Calculated properties

Compound  Symmetry  System  Theory  Remark  Result
Fe3PtNi3  R3m  +2.4% biaxial strain in the (0001) plane, other dimensions held  PBE  -  density of states N(E) averaged over approximately E$_F$ ± 0.2 eV 1.049 states/eV per atom; spin polarization near the Fermi level -67.51 %; largest single-site spin moment (m$_{max}$) 2.846 μ_B; mean in-plane normal stress in the tension-positive convention 8.964 GPa
monoclinic Al$_4$Ni$_3$  C2/m, no. 12  -  PBEsol  -  density of states N(E) averaged over approximately E$_F$ ± 0.2 eV 0.496 states/eV per atom
tetragonal BaSc$_4$Si$_3$  P4/mmm, no. 123  -  LDA  -  density of states N(E) averaged over approximately E$_F$ ± 0.2 eV 0.768 states/eV per atom
rhombohedral AlCu$_4$Ni$_2$Pt  R$\bar{3}$m, no. 166  -  LDA  -  density of states N(E) averaged over approximately E$_F$ ± 0.2 eV 0.508 states/eV per atom
Ba3NiP2O  P4/mmm  -  PBE  -  density of states N(E) averaged over approximately E$_F$ ± 0.2 eV 0.682 states/eV per atom; spin polarization near the Fermi level -19.75 %; largest single-site spin moment (m$_{max}$) 0.450 μ_B
anti-CdI2-type OTi$_2$  -  -  rev-vdW-DF2  -  density of states N(E) averaged over approximately E$_F$ ± 0.2 eV 0.366 states/eV per atom
ScGa  Pm-3m  -  WC  -  density of states N(E) averaged over approximately E$_F$ ± 0.2 eV 0.476 states/eV per atom; average v$_F$ 4.043 10⁵ m/s
orthorhombic CoCuPt$_2$  Pmmm, no. 47  -  LDA  -  density of states N(E) averaged over approximately E$_F$ ± 0.2 eV 0.974 states/eV per atom; average v$_F$ 3.185 10⁵ m/s; spin polarization near the Fermi level -58.49 %; largest single-site spin moment (m$_{max}$) 1.943 μ_B
rhombohedral Sb  R-3m  -1.2% uniaxial strain along [0001]  PBEsol  doubtful: the k-mesh, or the interpolation on it, may be too coarse  density of states N(E) averaged over approximately E$_F$ ± 0.2 eV 0.074 states/eV per atom
hexagonal CuS$_2$Ta  P6$_3$mc, no. 186  -  PBE  -  density of states N(E) averaged over approximately E$_F$ ± 0.2 eV 0.041 states/eV per atom
rhombohedral AlO$_3$V  R32, no. 155  -  PBEsol+U  doubtful: the cell isn't fully relaxed  density of states N(E) averaged over approximately E$_F$ ± 0.2 eV 0.556 states/eV per atom; spin polarization near the Fermi level 100 %; largest single-site spin moment (m$_{max}$) 1.941 μ_B
orthorhombic PdPtSi$_2$  Pmc2$_1$, no. 26  +0.75% uniaxial strain parallel to [010]  LAK  -  density of states N(E) averaged over approximately E$_F$ ± 0.2 eV 0.236 states/eV per atom
Ti4CoAlN2  P-6m2  at 4.5 GPa  r2SCAN  -  density of states N(E) averaged over approximately E$_F$ ± 0.2 eV 0.709 states/eV per atom
InLiO  P4/mmm  -2.25% biaxial strain in the (001) plane  LDA  -  density of states N(E) averaged over approximately E$_F$ ± 0.2 eV 0.134 states/eV per atom; energy difference ΔE with respect to the unstrained lattice 7.565 meV per atom; mean in-plane normal stress in the tension-positive convention -4.637 GPa
monoclinic N$_5$Ti$_2$Zr$_3$  C2/m, no. 12  +4.5% shear, axes [001] and [010]  revPBE  -  density of states N(E) averaged over approximately E$_F$ ± 0.2 eV 0.394 states/eV per atom
monoclinic Bi$_2$FeO$_6$Ru  C2/m, no. 12  under an applied pressure of 4.5 GPa  LDA  -  density of states N(E) averaged over approximately E$_F$ ± 0.2 eV 0.740 states/eV per atom; spin polarization near the Fermi level -32.52 %; largest single-site spin moment (m$_{max}$) 3.030 μ_B
tetragonal Hf$_4$N$_5$Zr  I4/mmm, no. 139  (001) plane strained biaxially by -2%  PBEsol  -  density of states N(E) averaged over approximately E$_F$ ± 0.2 eV 0.289 states/eV per atom; mean in-plane normal stress in the tension-positive convention -15.96 GPa
Fe2Co2Pt  R3m  -  PBEsol  -  density of states N(E) averaged over approximately E$_F$ ± 0.2 eV 1.119 states/eV per atom; spin polarization near the Fermi level -69.86 %; largest single-site spin moment (m$_{max}$) 2.698 μ_B
rhombohedral As$_2$BePb  R3m, no. 160  -1.2% uniaxial strain parallel to [11$\bar{2}$0]  PBE  -  density of states N(E) averaged over approximately E$_F$ ± 0.2 eV 0.124 states/eV per atom; energy difference ΔE with respect to the unstrained lattice 0.928 meV per atom; applied uniaxial stress (σ > 0 for tension) -0.974 GPa
Si3GeSn2  Imm2  -1.5% uniaxial strain along [010]  r²SCAN+rVV10  -  density of states N(E) averaged over approximately E$_F$ ± 0.2 eV 0.031 states/eV per atom
Ge3C  P63mc  -  r2SCAN  -  density of states N(E) averaged over approximately E$_F$ ± 0.2 eV 0.141 states/eV per atom
AuCu I  -  under an applied pressure of 6 GPa  MS2  -  density of states N(E) averaged over approximately E$_F$ ± 0.2 eV 0.303 states/eV per atom; average v$_F$ 10.78 10⁵ m/s
monoclinic S$_2$Se$_4$Ti$_2$V  C2/m, no. 12  cell parameters taken from VSn$_2$S$_2$Se$_4$  PBE+D3(BJ)  -  density of states N(E) averaged over approximately E$_F$ ± 0.2 eV 0.656 states/eV per atom; spin polarization near the Fermi level 71.56 %; largest single-site spin moment (m$_{max}$) 1.377 μ_B
orthorhombic BRe$_3$  Cmcm, no. 63  -2.4% uniaxial strain parallel to [100]  PBEsol  -  density of states N(E) averaged over approximately E$_F$ ± 0.2 eV 0.539 states/eV per atom